Computed values

transition-state theory on r2SCAN+rVV10 gives the reaction Si-C + HCl → Si-Cl + H-C of one molecule with one Si-C bond in a-SiOC (9 at.% C, H-free, Si₄₂C₁₀O₆₄ supercell) (at one 1.89 Å bond picked as typical, with the attacked Si bonded to 2 O and 2 C, and the leaving C to 4 Si at angles of 84°, 103° and 112° to the bond) (remark: not checked against measurements; the glass is a bond-switching model; other bonds change too; rough, as the saddle's unstable mode wasn't resolved; no tunnelling or back reaction) a log10 of the frequency factor in s⁻¹ at 900 °C, zero-point term included of 12.9.
transition-state theory on r2SCAN+rVV10 gives the reaction Si-O + HBr → Si-Br + H-O of one molecule with one Si-O bond in B/P co-doped amorphous silica (3 B and 2 P per 14 Si, Si₂₈B₆P₄O₇₅ supercell) (at one 1.62 Å bond picked for a low transition state, with the attacked Si bonded to 4 O, and the leaving O to 2 Si at an angle of 137° to the bond) (remark: not checked against measurements; the glass is a bond-switching model; rough, as the saddle's unstable mode wasn't resolved; no tunnelling or back reaction) a log10 of the frequency factor in s⁻¹ at 900 °C, zero-point term included of 10.4.
transition-state theory on r2SCAN+rVV10 gives the reaction Ge-O + HCl → Ge-Cl + H-O of one molecule with one Ge-O bond in a-GeO₂ (at one 1.75 Å bond picked as typical, with the attacked Ge bonded to 4 O, and the leaving O to 2 Ge at an angle of 126° to the bond) (remark: not checked against measurements; a learned potential made the glass; the highest of 2 saddles; no tunnelling or back reaction) a log10 of the frequency factor in s⁻¹ at 25 °C, zero-point term included of 12.4, a decadic logarithm of the rate coefficient in s⁻¹ for a molecule in the site neighbouring the bond at 400 °C of 4.6, a log10 of the reaction rate per bond in s⁻¹ at 400 °C, in equilibrium with the gas at 1 bar of 0.1, a log10 of the frequency factor in s⁻¹ at 400 °C, zero-point term included of 12.2, a decadic logarithm of the rate coefficient in s⁻¹ for a molecule in the site neighbouring the bond at 900 °C of 7.7 and a log10 of the reaction rate per bond in s⁻¹ at 900 °C, in equilibrium with the gas at 1 bar of 2.4.
transition-state theory on r2SCAN+rVV10 gives the reaction Si-CH3 + H2S → Si-SH + CH4 of one molecule with one Si-CH3 bond in porous methylated silica glass (SiCOH) containing two CH3 groups per three Si (modeled by Si₂₇C₁₈O₄₅H₅₄) (at one 1.84 Å bond picked for a low product, with the attacked Si bonded to 3 O and 1 C, and the leaving C to 3 H and 1 Si at angles of 109°, 111° and 113° to the bond) (remark: not checked against measurements; the glass is a bond-switching model; no tunnelling or back reaction) a log10 of the frequency factor in s⁻¹ at 900 °C, zero-point term included of 12.3.
transition-state theory on r2SCAN+rVV10 predicts that the reaction Si-O + CH3OH → Si-OCH3 + H-O of one molecule with one Si-O bond in amorphous SiO2 with one OH group to six Si (modelled as Si36O75H6) (at one 1.62 Å bond picked as typical, with the attacked Si bonded to 4 O, and the leaving O to 2 Si at an angle of 128° to the bond) (remark: not checked against measurements; the glass is a bond-switching model; the highest of 2 saddles; rough, as the saddle's unstable mode wasn't resolved; a higher saddle may lie on the way; no tunnelling or back reaction) has a log10 of the frequency factor in s⁻¹ at 900 °C, zero-point term included of 13.1.
transition-state theory on r2SCAN+rVV10 predicts that the reaction Si-Si + HCl → Si-Cl + H-Si of one molecule with one Si-Si bond in Si-rich a-SiN:H with 13 at.% H (Si₅₂N₅₆H₁₆ model) (at one 2.41 Å bond picked as typical, with the attacked Si bonded to 1 H, 2 N and 1 Si, and the leaving Si to 3 N and 1 Si at angles of 107°, 110° and 111° to the bond) (remark: not checked against measurements; the glass is a bond-switching model; other bonds change too; no tunnelling or back reaction) has a log10 of the frequency factor in s⁻¹ at 900 °C, zero-point term included of 13.2.
transition-state theory on r2SCAN+rVV10 predicts that the reaction Ca-O + NH3 → Ca-NH2 + H-O of one molecule with one Ca-O bond in a-CaMgSi₂O₆ (at one 2.31 Å bond picked for a low transition state and for a low product, with the attacked Ca bonded to 6 O, and the leaving O to 1 Si and 2 Ca at angles of 108° and 132° to the bond) (remark: not checked against measurements; a learned potential made the glass; other bonds change too; includes the molecule's move from another atom, where it may react more easily; the attacked bond doesn't fully break; no tunnelling or back reaction) has a log10 of the frequency factor in s⁻¹ at 25 °C, zero-point term included of 14.5, a log10 of the frequency factor in s⁻¹ at 400 °C, zero-point term included of 13.8 and a log10 of the frequency factor in s⁻¹ at 900 °C, zero-point term included of 13.6.
transition-state theory on r2SCAN+rVV10 predicts that the reaction Si-O + HCl → Si-Cl + H-O of one molecule with one Si-O bond in a-SiO₂ after densification (at one 1.63 Å bond picked as typical, with the attacked Si bonded to 4 O, and the leaving O to 2 Si at an angle of 124° to the bond) (remark: not checked against measurements; the glass is a bond-switching model; the attacked bond doesn't fully break; no tunnelling or back reaction) has a log10 of the frequency factor in s⁻¹ at 25 °C, zero-point term included of 12.8, a decadic logarithm of the rate coefficient in s⁻¹ for a molecule in the site neighbouring the bond at 400 °C of 5.9, a log10 of the reaction rate per bond in s⁻¹ at 400 °C, in equilibrium with the gas at 1 bar of -12.4, a log10 of the frequency factor in s⁻¹ at 400 °C, zero-point term included of 12.7, a decadic logarithm of the rate coefficient in s⁻¹ for a molecule in the site neighbouring the bond at 900 °C of 8.7 and a log10 of the reaction rate per bond in s⁻¹ at 900 °C, in equilibrium with the gas at 1 bar of -5.0.
transition-state theory on r2SCAN+rVV10 gives the reaction Si-CH3 + HBr → Si-Br + CH4 of one molecule with one Si-CH3 bond in organosilicate glass (SiCOH) with one methyl group to three Si (modelled as Si30C10O55H30) (at one 1.84 Å bond picked for a low product, with the attacked Si bonded to 3 O and 1 C, and the leaving C to 3 H and 1 Si at angles of 111°, 111° and 111° to the bond) (remark: not checked against measurements; the glass is a bond-switching model; no tunnelling or back reaction) a log10 of the frequency factor in s⁻¹ at 25 °C, zero-point term included of 11.2, a decadic logarithm of the rate coefficient in s⁻¹ for a molecule in the site neighbouring the bond at 400 °C of -3.8, a log10 of the reaction rate per bond in s⁻¹ at 400 °C, in equilibrium with the gas at 1 bar of -7.6, a log10 of the frequency factor in s⁻¹ at 400 °C, zero-point term included of 11.5, a decadic logarithm of the rate coefficient in s⁻¹ for a molecule in the site neighbouring the bond at 900 °C of 2.8 and a log10 of the reaction rate per bond in s⁻¹ at 900 °C, in equilibrium with the gas at 1 bar of -2.1.
transition-state theory on r2SCAN+rVV10 gives the reaction Se-Se + H2S → Se-SH + H-Se of one molecule with one Se-Se bond in a-GeSe₂ (at one 2.36 Å bond picked as typical, with the attacked Se bonded to 1 Se and 1 Ge, and the leaving Se to 1 Ge and 1 Se at an angle of 98° to the bond) (remark: not checked against measurements; a learned potential made the glass; other bonds change too; the highest of 2 saddles; no tunnelling or back reaction) a log10 of the frequency factor in s⁻¹ at 25 °C, zero-point term included of 12.4, a decadic logarithm of the rate coefficient in s⁻¹ for a molecule in the site neighbouring the bond at 400 °C of -2.4, a log10 of the reaction rate per bond in s⁻¹ at 400 °C, in equilibrium with the gas at 1 bar of -8.4, a log10 of the frequency factor in s⁻¹ at 400 °C, zero-point term included of 12.1, a decadic logarithm of the rate coefficient in s⁻¹ for a molecule in the site neighbouring the bond at 900 °C of 3.7 and a log10 of the reaction rate per bond in s⁻¹ at 900 °C, in equilibrium with the gas at 1 bar of -2.7.